DFT results

Formula  Space group  System  Functional  Remark  Result
O_i defect in amorphous Ga-Zn oxide, cation ratio Ga:Zn = 5:1  -  at a site where it rests at charge 0 as a peroxide ion, with O bonded to Ga at 1.94 Å, Ga at 2.27 Å, and O bonded to Ga at 1.92 Å, Zn at 2.25 Å, Ga at 2.32 Å  DFT (r2SCAN)  a learned potential made the glass; not checked against measurements, and a related check on crystals missed; one site in one model  (0/-2) defect level above the top of the valence band 0.57 eV
ordered Ge₀.₂₅Si₀.₇₅  P4̄m2  barium substituting for germanium, ordered alloy  r²SCAN with HSE06 band edges  this method missed its lab check  (0/-1) defect level above the top of the valence band 0.60 eV; (0/-1) defect level below the bottom of the conduction band 0.33 eV
vacancy on an inner site of N in free-standing monolayer MoSi2N4  -  -  r²SCAN+rVV10 + SOC  such values missed their lab check  (+1/0) defect level above the top of the valence band 0.61 eV; (+1/0) defect level below the bottom of the conduction band 1.29 eV; ε(+1/0) − E_vac -4.87 eV; (0/-1) defect level above the top of the valence band 1.42 eV; (0/-1) defect level below the bottom of the conduction band 0.48 eV; ε(0/-1) − E_vac -4.05 eV
wurtzite InN  P6₃mc  titanium interstitial  HSE06 + a hydrogenic model with r²SCAN's band mass  an unsure finite-size correction; a lower state may be missing; less sure for a partly filled d or f shell; this method missed its lab check  (+1/0) defect level above the top of the valence band 0.68 eV; (+1/0) defect level below the bottom of the conduction band 0.00 eV